Computed values

Ba2InNbO6 (barium indium niobate) (#225) / G₀W₀@r²SCAN / electron Fermi-surface complexity factor from one-shot GW 4.7 / electron effective mass m* from single-shot GW along the axis of smallest mass 2.40 m₀ / me* (G0W0, heaviest direction) 2.40 m₀ / assured Fermi surface complexity factor for electrons from G0W0 4.7 / assured m*_DOS,e (G₀W₀) 5.93 m₀
InAg2BSe4 (#82) / G₀W₀@r²SCAN / electron Fermi-surface complexity factor from one-shot GW 0.9 / electron effective mass m* from single-shot GW along the axis of smallest mass 0.14 m₀ / me* (G0W0, heaviest direction) 0.14 m₀ / assured Fermi surface complexity factor for electrons from G0W0 0.9 / assured m*_DOS,e (G₀W₀) 0.13 m₀
SnTiO4 (#65) / G₀W₀@r²SCAN / electron Fermi-surface complexity factor from one-shot GW 0.9 / electron effective mass m* from single-shot GW along the axis of smallest mass 0.64 m₀ / me* (G0W0, heaviest direction) 0.83 m₀ / assured Fermi surface complexity factor for electrons from G0W0 0.9 / assured m*_DOS,e (G₀W₀) 0.72 m₀
HgAg2SiTeS3 (#8) / G₀W₀@r²SCAN / electron Fermi-surface complexity factor from one-shot GW 1 / electron effective mass m* from single-shot GW along the axis of smallest mass 0.18 m₀ / me* (G0W0, heaviest direction) 0.25 m₀ / assured Fermi surface complexity factor for electrons from G0W0 1 / assured m*_DOS,e (G₀W₀) 0.20 m₀
Ag2SiO3 (P212121) / G₀W₀@r²SCAN / electron Fermi-surface complexity factor from one-shot GW 1 / electron effective mass m* from single-shot GW along the axis of smallest mass 0.42 m₀ / me* (G0W0, heaviest direction) 0.55 m₀ / assured Fermi surface complexity factor for electrons from G0W0 1 / assured m*_DOS,e (G₀W₀) 0.47 m₀
In2TiO5 (Pnma) / G₀W₀@r²SCAN / electron Fermi-surface complexity factor from one-shot GW 1 / electron effective mass m* from single-shot GW along the axis of smallest mass 0.28 m₀ / me* (G0W0, heaviest direction) 0.34 m₀ / assured Fermi surface complexity factor for electrons from G0W0 1 / assured m*_DOS,e (G₀W₀) 0.29 m₀
Ag2HgSiS4 (Pna21) / G₀W₀@r²SCAN / electron Fermi-surface complexity factor from one-shot GW 1 / electron effective mass m* from single-shot GW along the axis of smallest mass 0.19 m₀ / me* (G0W0, heaviest direction) 0.24 m₀ / assured Fermi surface complexity factor for electrons from G0W0 1 / assured m*_DOS,e (G₀W₀) 0.21 m₀
Ga2Te3 (digallium tritelluride) (#9) / G₀W₀@r²SCAN / electron Fermi-surface complexity factor from one-shot GW 2.1 / electron effective mass m* from single-shot GW along the axis of smallest mass 0.18 m₀ / me* (G0W0, heaviest direction) 0.65 m₀ / assured Fermi surface complexity factor for electrons from G0W0 2.1 / assured m*_DOS,e (G₀W₀) 0.50 m₀